{"compound": "Ca2MgF6", "space_group": "P42/mnm", "method": "r2SCAN", "frequency of the highest phonon mode [1/cm]": 545, "highest zone-centre LO frequency [1/cm]": 545, "average phonon frequency [1/cm]": 270, "Debye temperature Θ_D based on the mean phonon frequency ⟨ω⟩ [K]": 517, "largest phonon DOS gap [1/cm]": 0, "phonon zero-point energy E_ZP [meV per atom]": 50.1}
{"compound": "ScSe2", "space_group": "C2/m", "system": "at 600 K", "method": "r2SCAN", "cubic anharmonicity of the forces at classical thermal amplitudes as a percentage of the harmonic term": 26, "percent of heat-carrying phonon scattering due to four-phonon processes": 7, "coherences' conductivity κ_C as a percentage of total lattice thermal conductivity": 8}